| crystal | theory | log10 of the forward rate constant in s⁻¹ (200 °C, per site at unit coverages) | log10 of the forward rate constant in s⁻¹ (300 °C, per site at unit coverages) | log10 of the forward rate constant in s⁻¹ (400 °C, per site at unit coverages) | log10 of the backward rate constant in s⁻¹ (300 °C, per site at unit coverages) |
|---|---|---|---|---|---|
| CCHO* + O* → CCO* + OH* on Mo(111) | harmonic transition-state theory on RPBE//rev-vdW-DF2 | 0.9 | 3.0 | 4.5 | 3.3 |